* NaInO2 (R-3m, no. 166): r2SCAN meta-GGA hole mass (in the ab plane) 2.1 m_e, hole mass (along c) 13 m_e
* Ca2PdAuP2 (P-6m2): r2SCAN meta-GGA field gradient Vzz (Ca) -0.33 ×10²¹ V/m², field gradient's asymmetry (Ca) 0.00, quadrupole coupling size (Ca) 0.330 MHz, highest NQR line (Ca) 0.071 MHz
* SbPS4 (P-1): r²SCAN+rVV10 mean Bader charge (Sb) 1.32 e, mean Bader charge (P) 1.54 e, mean Bader charge (S) -0.72 e
* ScBC (Immm): r2SCAN meta-GGA permittivity at 633 nm (ε1) -2.2, permittivity at 633 nm (ε2) 19
* SrYIr4 (F-43m, no. 216): r2SCAN meta-GGA bulk modulus 186 GPa
* Ca2Ni3ZnGe4 (P-4m2, no. 115): r2SCAN meta-GGA quadrupole coupling size (Zn) 0.648 MHz, highest NQR line (Zn) 0.194 MHz
* NbVMo3 (Cmcm): r2SCAN meta-GGA (remark: metallic, and in good metals electrons carry most of the heat) bulk over shear modulus 2.69, longitudinal sound speed 6.21 km/s, transverse sound speed 3.09 km/s, mean sound speed 3.47 km/s, Debye temperature 414 K, minimum lattice thermal conductivity 1.1 W/(m K)
* K3Tl3CoO8 (R-3m, no. 166): r2SCAN meta-GGA volume 15.6 Å³/atom
* RbLiSnAs2 (C2/m, no. 12): r²SCAN+rVV10 shifted to the HSE06 gap refractive index at 589 nm (at 15° from c) 2.91, refractive index at 589 nm (along b) 2.97, refractive index at 589 nm (at 25° from a) 3.19
* Rb3Cu5O4 (P2_1/c, no. 14): HSE06 hybrid DFT calculated least direct gap 3.01 eV, calculated band gap with spin-orbit coupling 3.00 eV
* In2ClF (P2_1/m, no. 11): HSE06 hybrid DFT calculated band gap 0.42 eV
* CaLa2Se4 (I-42d, no. 122): r²SCAN+rVV10 volume 26.1 Å³/atom
* Eu2Co3O8 (C2/m), 151Eu Mössbauer spectrum: r2SCAN meta-GGA isomer shift against EuF3 (Eu) -0.1 mm/s
* K4NaAuP2 (P6_3/mmc, no. 194): r²SCAN+rVV10 energy of formation -0.45 eV/atom
* PdTeS (C2/m, no. 12): r2SCAN meta-GGA plasma frequency 4.53 eV, rms Fermi velocity 7.32 ×10⁵ m/s, resistivity times mean free path 19.7 ×10⁻¹⁶ Ω m², lowest plasma frequency 1.49 eV, highest plasma frequency 7.44 eV, resistivity times mean free path along best axis 8.05 ×10⁻¹⁶ Ω m²
* Sm-type Tm: r2SCAN meta-GGA reflectance (450 nm) 52 %, reflectance (550 nm) 52 %, reflectance (633 nm) 55 %, reflectance (650 nm) 55 %
* Tl3La2PuTe6 (C2/m, no. 12): r²SCAN+rVV10 electron mass (at 2° from a) 28 m_e, electron mass (along b) 33 m_e
* SrCuScTe2Se (Cmcm, no. 63): r²SCAN+rVV10 distance to the next valence band 0.07 eV
* NbNi2TeSe2 (P2_1/m, no. 11): r²SCAN+rVV10 field gradient Vzz (Nb) -5.33 ×10²¹ V/m², field gradient's asymmetry (Nb) 0.28, quadrupole coupling size (Nb) 41.3 MHz, highest NQR line (Nb) 6.83 MHz, field gradient Vzz (Te) -22.6 ×10²¹ V/m², field gradient's asymmetry (Te) 0.12
* Ca11Fe2N10 (Cm, no. 8): r2SCAN meta-GGA electron mass (along b) 1.8 m_e, electron mass (along a) 2.8 m_e
* GeSi15 (P-1, no. 2): HSE06 hybrid DFT calculated band gap 1.12 eV
* MnPd4Al5 (P4/mmm): r2SCAN meta-GGA net moment 0.00 μB/atom
* Cs2CeSnS4 (P2/m, no. 10): r²SCAN+rVV10 energy above hull 83 meV/atom, cohesive energy 4.20 eV/atom, density 4.49 g/cm³, formation energy with spin-orbit coupling -1.488 eV/atom
* RhNbO4 (Cmmm, no. 65): r2SCAN meta-GGA elastic constant (C11) 512 GPa, elastic constant (C12) 34.9 GPa, elastic constant (C13) 195 GPa, elastic constant (C22) 469 GPa, elastic constant (C23) 159 GPa, elastic constant (C33) 510 GPa
* In2TaF8 (P-1, no. 2): r²SCAN+rVV10 wavelength (dip in reflectance) 720 nm, reflectance (dip in reflectance) 4 %
* Zr4SnN3 (P6_3/mmc, no. 194): r2SCAN meta-GGA nearest neighbours (Zr–N) 2.26 Å, nearest neighbours (Zr–Sn) 3.08 Å
* CaLaPd5As2 (P4/mmm, no. 123): r2SCAN meta-GGA energy of formation -0.84 eV/atom
* Rb2TiCl2F4 (C2/m, no. 12): r2SCAN meta-GGA mean electron mass 34.00 m_e
* Ca3Mg2In4 (C2/m, no. 12): r2SCAN meta-GGA (remark: metallic, and in good metals electrons carry most of the heat) bulk over shear modulus 1.37, longitudinal sound speed 4.21 km/s, transverse sound speed 2.56 km/s, mean sound speed 2.83 km/s, Debye temperature 281 K, minimum lattice thermal conductivity 0.58 W/(m K)
* BaPdIO6 (C2): r2SCAN meta-GGA calculated least direct gap 1.09 eV, calculated band gap with spin-orbit coupling 0.97 eV
* Zr3Ni4Ge2Si2 (Immm): r2SCAN meta-GGA states at the Fermi level 0.19 per eV per atom
* BeGaVO4 (Cmcm, no. 63): r²SCAN+U nearest neighbours (Be–O) 1.60 Å, nearest neighbours (Ga–O) 1.82 Å, nearest neighbours (V–O) 1.96 Å